First-principles data

| Formula | Space group | Case | Theory | Remark | Substitution energy [eV] |
|---|---|---|---|---|---|
| Ba2TiRuO6 | P4/mmm | F substituting for O (next to 2 Ru), 1 in 18 | SevenNet-l3i5 (machine-learned potential) | - | -1.06 |
| Al4 Ba1 Ga3 | P4/mmm | lanthanum replacing barium (La<sub>Ba</sub>), 1 in every 4 substituted | r2SCAN | - | -0.23 |
| Al6 Ir1 La1 | P4/mmm | barium replacing lanthanum (Ba<sub>La</sub>), 1 in every 4 substituted | optB88-vdW | doubtful: it includes the strain energy of another functional's geometry | 0.51 |
| Ge2 Hf1 O8 Si1 | Pm | silver replacing silicon (Ag<sub>Si</sub>), 1 in every 4 substituted | PET-OMat-S+D3(BJ) (machine-learned potential) | - | 8.94 |
| Al1 Co6 Mo1 | P-6m2 | nickel replacing cobalt (Ni<sub>Co</sub>) (site 2 of 2), 1 in every 18 substituted | HSE06 | doubtful: it includes the strain energy of another functional's geometry | -0.78 |
| Ag1 Fe2 S3 | Cmce | bismuth replacing sulfur (Bi<sub>S</sub>) (4-fold site), 1 in every 12 substituted | PBEsol | doubtful: it relaxed to a cell whose proportions differ from the given one's by over 8% | 1.74 |
| beta-germanium nitride | - | selenium replacing germanium (Se<sub>Ge</sub>), 1 in every 18 substituted | r2SCAN | - | 5.65 |
| Au2 Mg3 Zn4 | C2/m | lithium replacing zinc (Li<sub>Zn</sub>) (next to 2 Au, 6 Mg and 2 Zn), 1 in every 16 substituted | LDA | doubtful: it includes the strain energy of another functional's geometry | -0.38 |